Simulation summary

Compound; Symmetry; System; Method; Remark; Result
monoclinic YBiFe6B8O24; #3; neutral O vacancy defect (Vac_O), O-rich; r²SCAN+U; -; defect formation energy 3.6 eV
triclinic Ti8Ga7InF48; #2; -; r²SCAN+U; the magnetic order is undecided; "max. atomic moment 0.73 Bohr magnetons; magnetisation μ0M 0.11 T; min(E_non-FM) − EFM 0.0 meV per magnetic atom"